PBE0-D4//rev-vdW-DF2 run on solid Al2(NMe2)4(Me)2, hypothetical molecular crystal built by substitution in the Ga analogue's structure, P21/c, 4 f.u. in the primitive cell, crystallographic disorder replaced by an ordered arrangement (remark: the same calculation in rev-vdW-DF2 missed its lab check on differences between like compounds; melting and decomposition are ignored; this method overstates metal-organics' vapor pressures, on average over tenfold) finished: log10 of the 25 °C saturation vapor pressure in Pa = 1.2, log10 of the 50 °C saturation vapor pressure in Pa = 2.3, log10 of the 100 °C saturation vapor pressure in Pa = 4.2, log10 of the 150 °C saturation vapor pressure in Pa = 5.6, temperature giving 1 Torr saturation vapor pressure over the solid = 319 K
rev-vdW-DF2 run on solid Ru(C20H28) (C20H28 has SMILES CC(C)(C)C([c-]1cccc1)C([c-]1cccc1)C(C)(C)C), molecular crystal, space group P21212, 2 formula units per primitive cell, an ordered model of a disordered crystal (remark: this method missed its lab check on differences between like compounds; melting and decomposition are ignored; this method overstates metal-organics' vapor pressures, on average over tenfold; this functional's sublimation energies depend on the pseudopotentials) finished: log10 of the 25 °C saturation vapor pressure in Pa = -4.6, log10 of the 125 °C saturation vapor pressure in Pa = 0.5, log10 of the 175 °C saturation vapor pressure in Pa = 2.2, log10 of the 225 °C saturation vapor pressure in Pa = 3.6, temperature giving 1 Torr saturation vapor pressure over the solid = 444 K